Within DFT-PBE, CoFe in Cmmm (+3% uniaxial strain along [100]) is found to have a density of states within about 0.2 eV of the Fermi level of 0.884 states/eV per atom, a mean Fermi velocity of 3.683 10⁵ m/s, a spin polarisation near the Fermi level of -63.83 % and a largest spin moment on one atom of 2.585 μB. Measurements on unstrained CoFe (ordered CsCl type, Pm-3m) find an ordered moment of 3.05 μB (for Fe, approximate).

AuIn2 in P-3m1, #164 was studied in DFT-PBE, where its density of states within about 0.2 eV of the Fermi level equals 0.355 states/eV per atom and its mean Fermi velocity equals 11.25 10⁵ m/s.